First-principles data

formula  case  theory  remark  result
alpha-quartz silica  C_Si–Sn_Si center, charge +1, C1 symmetry, local vibrational mode: the highest of 2  DFT (r2SCAN)  its lab check passed, but had no case like this  ν_harm 1534 cm^-1; harmonic frequency with ¹³C substituted for ¹²C at the defect C atom 1493 cm^-1
β-Si3N4(0001) with 6.0 NH2 and 6.0 NH per nm²  band of the symmetric C-H stretch of CH3 bonded to N (mixed with the C-H stretch of CH2 bonded to C and N; one mode per cell) at the reacting site after the step N-H* + Hf(NEtMe)4 → N-Hf(NEtMe)3* + HNEtMe, 1.5 nm² cell  r2SCAN+rVV10  such values missed their lab check in r2SCAN+rVV10; the product may have lower forms  ν̃_harm 2920 cm^-1; 0→1 transition wavenumber (Morse oscillator estimate) 2780 cm^-1; ω_harm (D in place of H) 2098 cm^-1